Calculated properties

| Compound | Space group | Case | Theory | Result |
|---|---|---|---|---|
| FeAlN2O8 | C2, No. 5 | - | SCAN | hole mass (harmonic mean over directions) 2.673 m_e; largest spin moment on one atom 4.051 μB |
| GaIn3N4 | Pm | +1% biaxial strain in the (001) plane | PET-MAD-S 1.6 (machine-learned potential) | volume 14.6 Å³/atom |